Computed values

| formula | case | theory | remark | result |
|---|---|---|---|---|
| m-hafnium oxide | Ca-N pair (Ca_{Hf}–N_{O}), charge 0, spin 1/2, on the O site with 3 Hf at a mean 2.08 Å, about C1 symmetry, nucleus: Ca with 6 O at 2.18 to 2.38 Å and 1 N at 2.43 Å, part of the defect, 2.43 Å from the atom with the most spin | DD-PBE0 on HSE06 geometries | the isotropic part lacks core polarization | isotropic ⁴³Ca hyperfine coupling a -0.56 MHz; anisotropic ⁴³Ca hyperfine constant b (A∥ = a + 2b) -1.69 MHz |
| the reaction iPr-amd* → CH3CH(CH2)NC(CH3)NCH(CH3)CH3* + H* on Ni/Si-terminated NiSi(010) (axes b < a < c) | iPr-amd: N,N'-diisopropylacetamidinate | harmonic transition-state theory on RPBE//rev-vdW-DF2 | may include a sideways shift of the top layer, which this method favours | log10(k_f/s⁻¹) at 200 °C 1.6; log10(k_f/s⁻¹) at 300 °C 3.5; log10(k_f/s⁻¹) at 400 °C 4.8; 300 °C reverse rate constant per site at unit coverages, log10(k/s⁻¹) -1.1 |
| adlayer of Me-amd on Co/Si-terminated CoSi₂(110) | 1.62 nm² cell, Me-amd: N,N'-dimethylacetamidinate | r²SCAN+rVV10//rev-vdW-DF2 | not checked against measurements | E_f/adsorbate (mean) at 0.6 per nm², gas references CH₄, NH₃ and H₂ 3.10 eV; E_f/adsorbate (mean) at 1.2 per nm², gas references CH₄, NH₃ and H₂ 3.15 eV; E_f/adsorbate (mean) at 1.9 per nm², gas references CH₄, NH₃ and H₂ 3.22 eV; E_f/adsorbate (mean) at 2.5 per nm², gas references CH₄, NH₃ and H₂ 3.26 eV; E_f/adsorbate (mean) at 3.1 per nm², gas references CH₄, NH₃ and H₂ 3.41 eV; E_f/adsorbate (mean) at 3.7 per nm², gas references CH₄, NH₃ and H₂ 3.74 eV |
| reaction Co(iPr-amd)2* → Co(iPr-amd)* + iPr-amd* on Co/Si-terminated CoSi(100) precovered with 10.2 H per nm² | 1.56 nm² cell, iPr-amd: N,N'-diisopropylacetamidinate | RPBE//rev-vdW-DF2 | only an estimate, as no saddle converged; may be bound too weakly, as this method favours another spin; the top lies below the separated reactants or products | apparent activation barrier, referenced to the gas-phase reactant 1.50 eV |
| clean (100) surface of copper | Cl atom (bonded to 4 Cu of the surface) of reacted HCl (split into Cl (on Cu) and H (on Cu)), adsorbate coverage of 0.99 per nm² | RPBE ΔSCF on r²SCAN+rVV10 geometries | other products may be lower | Cl 2p3/2 BE (vs. E_F, one-point calibration to experiment) 198.73 eV |
| reaction C2H6* → 2 CH3* on Al/Cu-terminated η2-CuAl(001) (axes b < c < a) | - | r²SCAN+rVV10//rev-vdW-DF2 | not checked against measurements | reaction energy E_rxn, non-interacting separate adsorbates -0.50 eV |
| HfH(cyclo[CCHCHCHCH])(NH) adsorbed on Hf/N-terminated HfN(100) | - | r²SCAN+rVV10//rev-vdW-DF2 | the same calculation in rev-vdW-DF2 missed its lab check | formation energy relative to Hf(s), CH₄(g), NH₃(g) and H₂(g) 2.15 eV |
| CH₃OH* → CH₃* + OH* on CH₂CHCH₂-precovered Ir(111) (2.9 CH₂CHCH₂/nm²) | supercell area of 1.03 nm² | harmonic transition-state theory on RPBE//rev-vdW-DF2 | the program warned about an electronic state; a lower path, on which other bonds change too, may exist | 300 °C reverse rate constant per site at unit coverages, log10(k/s⁻¹) -3.2; common logarithm of the reaction probability per surface collision from the gas phase at 300 °C, layer blocking not included -25.5 |
| α-tin monoxide | K-Y pair (K_{Sn}–Y_{Sn}), charge state 0 | r2SCAN | such values missed their lab check | initial-state O 1s BE shift vs. pristine bulk (one atom, 1.5 Å from defect center) -0.68 eV; initial-state O 1s BE shift vs. pristine bulk (one atom, 1.6 Å from defect center) -0.64 eV; initial-state O 1s core-level shift (CLS) in binding energy vs. pristine bulk, mean over 2 atoms 3.1 Å from the defect centre -0.29 eV; initial-state O 1s core-level shift (CLS) in binding energy vs. pristine bulk, mean over 2 atoms 3.2 Å from the defect centre -0.57 eV |
| initially bare cubic TaN(100), after adsorbing 1.3 H per nm² | removal of one surface atom as TaH(g), 0.77 nm² cell | RPBE//r²SCAN+rVV10 | not checked against measurements; an upper bound; the starting surface has a lower form | minimum removal energy over the sites sampled, any ligands coming from the surface 7.76 eV |
| wurtzite aluminum nitride | Ca-Ca pair (Ca_{Al}–Ca_{Al}), charge -1, spin 1/2, about Cs symmetry, nucleus: Ca with 5 N at 2.17 to 2.81 Å, part of the defect, 2.27 Å from the atom with the most spin | HSE06 | the isotropic part lacks core polarization | isotropic ⁴³Ca hyperfine coupling a -0.19 MHz; anisotropic ⁴³Ca hyperfine constant b (A∥ = a + 2b) -2.11 MHz |
| the aqueous cleavage of the Si-Si bond of SiF2-Si on an edge of a ten-atom cage cut from silicon and capped with H, as on a (100) face (a cluster model of silicon) by OH⁻ with N(CH3)4⁺ | 3 further explicit waters, etchant at 1 mol/L, its parts already together, associative path | LC-ωPBE-D3(BJ)/SMD//B3LYP-D4 | this method missed its lab check; rough, as its top isn't a saddle | effective activation Gibbs energy at 25 °C (maximum rise above the lowest preceding minimum, reactants included) 37.3 kJ mol⁻¹; per-bond log10 TST rate (rate in s⁻¹) for 1 M preassociated etchant at T = 25 °C 6.3 |
| a single W adatom on Ta(110) under 3% of biaxial tension | - | RPBE | the same calculation in r2SCAN+rVV10 missed its lab check on metal adatoms | E_b of the adatom relative to the free atom (negative = bound) -6.172 eV |
| elementary step C₂H₆* + * → C₂H₅* + H* on Mo₅Si₃(110) with Si termination | - | r²SCAN+rVV10//rev-vdW-DF2 | not checked against measurements | reaction energy E_rxn, non-interacting separate adsorbates -0.35 eV |
| dissociation of adsorbed Al(iPr-amd)(C₂H₅) into adsorbed Al(C₂H₅) and adsorbed iPr-amd on Al-terminated NiAl(100) | iPr-amd: N,N'-diisopropylacetamidinate | rev-vdW-DF2 | this method missed its lab check; DFT didn't follow the whole path | E_a from the adsorbed reactant 0.92 eV |
| CH4 adsorbed on GaAs(100)-(2×2), ending in As-S pairs | coverage 0.78 per nm², intact | ωB97M-V//r²SCAN+rVV10 | not checked against measurements | binding energy to the surface (negative if bound) -0.24 eV |